Calculated properties

β-trisilicon tetranitride in P63/m, Bi-on-Si substitution, charge 0, spin 1/2, about Cs symmetry, nucleus: N with 2 Si at 1.70 Å and 1 Bi at 2.09 Å, 3.32 Å from the atom with the most spin by PBEsol on HSE06 geometries (remark: this charge is never the stable one) => isotropic ¹⁴N hyperfine coupling a 32.2 MHz, axial ¹⁴N hyperfine coupling b (A∥ = a + 2b) 4.61 MHz, quadrupole coupling eQVzz/h of ¹⁴N -2.44 MHz, net spin on the atom (in its Voronoi cell) 0.089 electrons
BN in F-43m, B on N's site, charge +1, spin 1/2, about Cs symmetry, nucleus: N with 4 B at 1.55 to 1.57 Å, 2.54 Å from the atom with the most spin, mean of 2 alike by DFT-HSE06 (remark: the ground state is unsure) => isotropic ¹⁴N hyperfine coupling a 7.06 MHz, axial ¹⁴N hyperfine coupling b (A∥ = a + 2b) 2.49 MHz, quadrupole coupling eQVzz/h of ¹⁴N 0.23 MHz, field-gradient asymmetry η 0.32, net spin on the atom (in its Voronoi cell) 0.039 electrons, net s spin on the atom (in its PAW sphere) 0.003 electrons